First-principles data

Task: estimate the DFT-r2SCAN result for an O vacancy with added H near the interface of orthorhombic Hf0.5Zr0.5O2(100) on amorphous SiO2 (5.7 Å into the amorphous SiO2 from interface 1) (remark: one site in one model; a metastable level in HSE06; the passivant doesn't stay bonded at the defect; its depth differs with its charge; the same calculation in HSE06 missed its lab check).
Answer: E(+2/+1) − Ev, orthorhombic Hf0.5Zr0.5O2 0.25 eV

Task: estimate the DFT-HSE06 result for a V_O–2H complex near the o-Hf0.5Zr0.5O2(100)/a-Al2O3 interface (at a depth of 0.0 Å in amorphous Al2O3 from interface 1) (remark: one site in one model; a metastable level; the passivant doesn't stay bonded at the defect; its depth differs with its charge; this method missed its lab check).
Answer: E(+3/+2) − Ev, orthorhombic Hf0.5Zr0.5O2 1.50 eV